Computed values

crystal & case & method & remark & result \\
\hline
reaction HI* + O* → OH* + I* on Cu(111) & - & harmonic transition-state theory on r2SCAN+rVV10//rev-vdW-DF2 & the same calculation in rev-vdW-DF2 missed its lab check on barriers; probably too high; no saddle, as the path falls straight to the products & log10 of the forward rate constant in s⁻¹ (200 °C, per site at unit coverages) 13.0; log10 of the forward rate constant in s⁻¹ (300 °C, per site at unit coverages) 13.1; log10 of the forward rate constant in s⁻¹ (400 °C, per site at unit coverages) 13.1 \\
elementary step Si$_{2}$H$_{6}$* → SiH$_{3}$SiH$_{2}$* + H* on the Si termination of TaSi$_{2}$(10$\bar{1}$2) at 15.7 nm⁻² F precoverage & periodic surface cell of 1.53 square nanometres & harmonic transition-state theory on optB88-vdW//rev-vdW-DF2 & the same calculation in rev-vdW-DF2 missed its lab check on clean surfaces' barriers; the surface itself rearranges; the layer rearranges into a lower form than its reference; it may split as it lands; the layer has a lower arrangement that the search missed; counts from the reactant's rearranged layer; the search may have missed a lower arrangement of the layer; may include a further rebuilding of the surface & log10 of the forward rate constant in s⁻¹ (200 °C) 4.0; log10 of the forward rate constant in s⁻¹ (300 °C) 5.5; log10 of the forward rate constant in s⁻¹ (400 °C) 6.6 \\